Computed values

otherwise hydrogen-terminated Si(110) surface, band of the wag of SbH2 bonded to Si (mixed with the motion of the slab's own bonds; one mode per cell) at the reacting site after the step SbH3(g) → SbH2* + H* (at two bonded surface atoms (bare Si and bare Si)), supercell cross-section 1.3 nm² by r2SCAN+rVV10 (remark: the product may have lower forms) => harmonic vibrational wavenumber ν̃ 528 1/cm